DFT results

Ba<sub>5</sub>B<sub>4</sub>O<sub>10</sub>F<sub>2</sub> (space group C2/c) by r2SCAN -> elastic constant C<sub>11</sub> 91.9 GPa, elastic constant C<sub>12</sub> 53.3 GPa, elastic constant C<sub>13</sub> 47.9 GPa, elastic constant C<sub>22</sub> 125 GPa, elastic constant C<sub>23</sub> 57.4 GPa, elastic constant C<sub>33</sub> 94.2 GPa